First-principles data

With r²SCAN ΔSCF on r²SCAN+rVV10 geometries, we obtain for an F atom (bonded to W; F-W 1.87 Å) of intact adsorbed WF6 on clean (110) surface of tungsten (θ = 0.88 nm⁻²) (remark: not checked against measurements; at best metastable, as a reacted form is lower) an initial-state part of the F 1s shift (relative to F bonded to W in gaseous WF6, after adding the adsorbate-free surface's work function) of -2.07 eV.
With r²SCAN ΔSCF on r²SCAN+rVV10 geometries, we obtain for an F atom (bonded to W; F-W 1.80 Å; one of 3 alike) of intact adsorbed WF6 on AlN(0001) with 3/4 ML of F (1 ML = one per top-layer Al atom) (θ = 1.00 nm⁻²) (remark: not checked against measurements; the slab has an unscreened polarization field; a bond of the surface opens) an initial-state part of the F 1s shift (relative to F bonded to W in gaseous WF6) of 1.26 eV.